Calculated properties

ZnNi5 [R32, No. 155] was studied in MS-B86bl (remark: doubtful: it includes the strain energy of another functional's geometry), where its relative energy vs. the Cmmm polymorph equals 43.20 meV per atom.

Within MACE-MPA-0 (machine-learned potential), NbSi [F-43m, No. 216] is found to have a relative energy vs. the Cmmm polymorph of 1114 meV per atom.

Pt5Cu [P4/mmm, No. 123] was studied in MEAM (force field), where its relative energy vs. the Cmmm polymorph equals 33.60 meV per atom.